Simulation summary

| crystal | case | method | remark | Bader charge of that N [e] |
|---|---|---|---|---|
| substitutional nitrogen impurity (N_O) in an amorphous oxide of In and Ga in the atomic ratio 1:1 | charge 0, with N bonded to Ga at 1.87 Å, In at 2.09 Å, In at 2.23 Å | r2SCAN | a learned potential made the glass | -1.14 |
| N_O in a-InGaZnO₄ | charge 0, with N bonded to Zn at 1.99 Å, In at 2.10 Å, In at 2.19 Å, In at 2.26 Å | r2SCAN | a learned potential made the glass | -1.19 |